{"compound": "clean Ru(0001)", "system": "C atom (bonded to H and 2 C, and to Ru of the surface; one of 4 alike) of intact adsorbed NiCp2, 0.99 nm⁻² coverage", "method": "r2SCAN ΔSCF on r2SCAN+rVV10 geometries", "remark": "its lab check passed, but had no case like this; partly dissociated, with a bond stretched by over 18%", "core-level C 1s binding energy (from the Fermi level, calibrated to one measured line) [eV]": 283.87}
{"compound": "clean Al(111)", "system": "ordered monolayer of the thiol C11H24OS (R-SH → RS* + ½ H2, R = 11-hydroxyundecyl), areal density 4.84 nm⁻², 1-molecule supercell", "method": "BEEF-vdW on rev-vdW-DF2 geometries", "remark": "this kind of calculation missed its lab check; such changes were mostly too negative; a thicker slab binds a little more weakly", "change in work function on coating [eV]": -0.63}
{"compound": "baddeleyite-type hafnium dioxide", "system": "Sc–Mg defect pair (Sc(Hf)–Mg(Hf)), charge 0, spin 1/2, about C1 symmetry, nucleus: Sc with 7 O at 2.10 to 2.28 Å, part of the defect, 2.28 Å from the atom with the most spin", "method": "DD-PBE0 on HSE06 geometries", "remark": "transition-metal guests' couplings missed their lab check", "isotropic ⁴⁵Sc hyperfine coupling a [MHz]": -3.80, "axial ⁴⁵Sc hyperfine coupling b (A∥ = a + 2b) [MHz]": 0.92}
{"compound": "the reaction CH3OH* → CH3O* + H* on Ir(111) precovered with 9.7 O per nm²", "system": "1.03 nm² cell", "method": "r2SCAN+rVV10//rev-vdW-DF2", "remark": "the same calculation in rev-vdW-DF2 missed its lab check on clean surfaces' barriers; the layer rearranges into a higher form than its reference, and a lower one may exist; the barrier may be too high, as the path starts above the reactants' lowest state; the search may have missed a lower arrangement of the layer", "activation barrier from the adsorbed reactant [eV]": 1.47, "reverse activation barrier from the separately adsorbed products [eV]": 0.45}